Compound & Space group & Case & Functional & Remark & Formation energy [eV] \\
\hline
Sn2GeSi5 & Cmm2 & neutral Si-on-Sn antisite, 32-atom cell, from the pure elements & r2SCAN & - & -0.3 \\
orthorhombic HfO$_8$Zr$_3$ & Pmm2 & neutral F at an interstitial site (F$_{\mathrm{i}}$), 24-atom cell, from the pure elements & PBEsol & - & 0.8 \\
2H delafossite CuGaO$_2$ & - & neutral Li at an interstitial site (Li$_{\mathrm{i}}$), 32-atom cell, from the pure elements & PBEsol & - & 0.7 \\
trigonal Mo$_2$S$_3$Te & P3m1 & neutral S vacancy defect (Vac$_{\mathrm{S}}$) (site 1 of 3), 24-atom cell, from the pure elements & r2SCAN+rVV10 & - & 3.5 \\
rhombohedral C$_2$GaV & R3m & neutral Ga vacancy defect (Va$_{\mathrm{Ga}}$), 28-atom cell, from the pure elements & SevenNet-0 (machine-learned potential) & - & 4.1 \\
rhombohedral Al$_2$GaInO$_6$ & R3 & neutral Ga-on-Al antisite (Ga$_{\mathrm{Al}}$) (site 2 of 2), 40-atom cell, from the pure elements & LDA & doubtful: it includes the strain energy of another functional's geometry & 2.9 \\
CaF2 & Fm-3m & neutral F vacancy, 24-atom cell, F-rich & SevenNet-0+D3(BJ) (machine-learned potential) & - & 7.0 \\
hexagonal C$_4$Nb$_3$Ta & P$\bar{6}$m2 & neutral Nb vacancy defect (Vac$_{\mathrm{Nb}}$) (site 1 of 2), 32-atom cell, from the pure elements & MACE-MPA-0 (machine-learned potential) & - & 4.7 \\
Ge & - & neutral H at an interstitial site (H$_{\mathrm{i}}$), 54-atom cell, from the pure elements & PBEsol & - & 1.3 \\
PbCdTe2 & R-3m & neutral Cd vacancy, 28-atom cell, from the pure elements & PBE & - & 1.3 \\
tetragonal Ge$_4$Si$_3$Sn & P$\bar{4}$m2 & neutral Ge-on-Sn antisite (Ge$_{\mathrm{Sn}}$), 32-atom cell, from the pure elements & r2SCAN & - & -0.2 \\
trigonal B$_3$N$_2$P & P3m1 & neutral P vacancy defect (Vac$_{\mathrm{P}}$), 24-atom cell, from the pure elements & PBE & doubtful: it includes the strain energy of another functional's geometry & 2.3 \\